Computed values

Calculations on a free-standing (001) slab of monoclinic (P21/c) Hf0.5Zr0.5O2 with 6 cation layers (Hf and Zr in alternate planes, 2×1 cell, bare, doped with 1 Ta for Hf and 1 N for O per 53 Å² cell, dopants in the second cation layer at the face with the lower vacuum level before doping) with one-shot HSE06 on r2SCAN+rVV10 orbitals and geometries (remark: not checked against measurements) yield a Ta incorporation energy (source: monoclinic TaON, sink: monoclinic HfO2) of 0.441 eV per Ta.